Calculated properties

CaCu5-type Fe<sub>5</sub>Gd [P6/mmm, hexagonal] / r2SCAN / ρλ figure of merit along the worst transport axis 15.6 ×10⁻¹⁶ Ω m² / transport spin polarization 52 %
orthorhombic La<sub>3</sub>SbSi [Cmmm, orthorhombic], 121Sb Mössbauer spectrum / r²SCAN+rVV10 / Sb Mössbauer shift δ (w.r.t. InSb) 1.11 mm/s / quadrupole coupling eQV_zz at the Sb site 3.38 mm/s / electric field gradient (EFG) V<sub>zz</sub> at antimony nuclei -7.70 ×10²¹ V/m² / electric field gradient asymmetry η at the antimony nucleus 0.11
C10H10Cl2N2O [P-1] / r²SCAN+rVV10 / E<sub>f</sub> -0.13 eV/atom
C18H14N2O2 [P-1] / r²SCAN+rVV10 / mean atoms-in-molecules (AIM) basin volume for C 10.2 Å³ / mean atoms-in-molecules (AIM) basin volume for H 6.1 Å³ / mean atoms-in-molecules (AIM) basin volume for O 15.5 Å³ / mean atoms-in-molecules (AIM) basin volume for N 12.2 Å³
alpha-cristobalite BeF<sub>2</sub> / r2SCAN / effective mass of holes in the a–b plane 7.6 m_0 / effective mass of holes in the c direction 5.3 m_0
trigonal CoH<sub>6</sub>K<sub>2</sub>Li [P-3m1, trigonal] / r2SCAN / per-atom electron population of the occupied K(3p) states 6.0 / occupied K 3p band center relative to the valence band maximum -13.33 eV / per-atom electron population of the occupied Co(3d) states 8.0 / occupied Co 3d band center relative to the valence band maximum -0.64 eV / per-atom electron population of the occupied H(1s) states 1.4 / occupied H 1s band center relative to the valence band maximum -2.49 eV
orthorhombic Ir<sub>2</sub>MoSi<sub>3</sub> [Pmc2<sub>1</sub>, orthorhombic] / r2SCAN / D(E<sub>F</sub>) 0.72 per eV per atom
monoclinic AuIn<sub>5</sub>Te<sub>8</sub> [C2, monoclinic] / r²SCAN+rVV10 / elastic constant C<sub>11</sub> 54.7 GPa / elastic constant C<sub>12</sub> 24.0 GPa / elastic constant C<sub>13</sub> 11.2 GPa / elastic constant C<sub>22</sub> 41.6 GPa / elastic constant C<sub>23</sub> 23.7 GPa / elastic constant C<sub>33</sub> 54.6 GPa